zinc-blende GaSb, Sb-site H, relaxed off-site H, interstitial–vacancy-like configuration, defect charge -2 | GGA-PBEsol (remark: from a small supercell, whose images affect the defect strongly) | d(H–Ga) for the nearest Ga atom among the neighbours of H and of its original site 1.70 Å | 2nd shortest H–Ga distance, counting neighbors of H and of its unrelaxed position 1.75 Å | length of each of the 2 shortest H–Sb contacts, counting neighbors of H and of its unrelaxed position 3.37 Å | H–Ga distance (3rd to 4th nearest Ga among the neighbors of H and of its initial site) 3.44 Å
wurtzite GaN, H at an interstitial site, net charge -1 e | r²SCAN | distance between H and its 3 nearest Ga neighbours 1.83 Å | spring constant along the H–Ga axis for each of the 3 nearest Ga atoms 1.2 eV/Å² | distance between H and its 3 nearest N neighbours 2.32 Å | spring constant along the H–N axis for each of the 3 nearest N atoms 2.8 eV/Å² | hydrogen–nitrogen separation for the 4th to 6th closest neighbouring nitrogen atoms 2.36 Å | k_stretch(H–N) for the 4th–6th nearest N 3.3 eV/Å²
alpha-Ga2O3, O-site H, net charge +1 e | r²SCAN | distance between H and its 2 nearest Ga neighbours 1.85 Å | spring constant along the H–Ga axis for each of the 2 nearest Ga atoms 0.1 eV/Å² | distance from H to each of its 3rd to 4th closest Ga neighbors 2.41 Å | k_stretch(H–Ga) for the 3rd–4th nearest Ga -0.9 eV/Å²